First-principles data

* 2H-WSe<sub>2</sub> (P63/mmc) substitutionally doped with oxygen to 6.7×10²⁰ cm⁻³ (2.08% of the selenium sites), non-SOC calculation, bulk layered phase, ordered array of charge-neutral dopants, undoped lattice constants from r2SCAN+rVV10: HSE06 on r2SCAN+rVV10 geometries (remark: not checked against measurements) energy of the conduction valley at 0.25 of the way from K to H relative to the band edge (undoped host) 0.257 eV, change on doping in the energy of the conduction valley at 0.25 of the way from K to H relative to the band edge -0.080 eV, depth of the valence valley at K below the valence band edge (undoped host) 0.190 eV, change on doping in the depth of the valence valley at K below the valence band edge 0.067 eV
* amorphous In-Zn oxide (In:Zn = 1:5), O atom (neighbours Zn at 1.91 Å (which has 2 O), Zn at 2.00 Å (4 O), Zn at 2.09 Å (4 O), In at 2.24 Å (6 O); 2.84 Å from the defect) at an O vacancy (charge 0; the missing O was bonded to 1 In and 3 Zn; nearest metals Zn at 1.3 Å, Zn at 1.5 Å, Zn at 2.1 Å, In at 2.6 Å and In at 3.4 Å), 1 eV broadening, energy scale calibrated to ZnO's measured peak: r2SCAN with half a core hole (remark: not checked against measurements; a learned potential made the glass; includes a lasting rearrangement of the glass) peak cross-section of the O K-edge absorption (1st of 4 peaks) 1.24 Mb, peak cross-section of the O K-edge absorption (2nd of 4 peaks) 1.06 Mb, peak cross-section of the O K-edge absorption (3rd of 4 peaks) 0.61 Mb, peak cross-section of the O K-edge absorption (4th of 4 peaks) 0.47 Mb
* Si, Ga<sub>Si</sub> center, defect charge of -1: r2SCAN + T-matrix (remark: not checked against measurements) lowest resonant phonon-scattering frequency (sharp or broad, from the scattering phase shifts) 3.3 THz
* α-cristobalite SiO<sub>2</sub>(101) surface with 4.9 single silanol groups per nm², band of the Hf-O stretch of OH bonded to Hf (mixed with the motion of the slab's own bonds; the higher in wavenumber of 2 such; one mode per cell) at the reacting site after the step Hf-O-H* + SiH(NMe2)3 → Hf-O-SiH(NMe2)2* + HNMe2 (earlier: HfCl4 binds at O-H and loses Cl as HCl, then H2O replaces the grafted group's Cl with OH, releasing HCl (three times)), supercell cross-section 1.6 nm²: rev-vdW-DF2 (remark: such values missed their lab check in r2SCAN+rVV10; the product may have lower forms; less sure, as it couples to atoms that were held) harmonic wavenumber 655 cm-1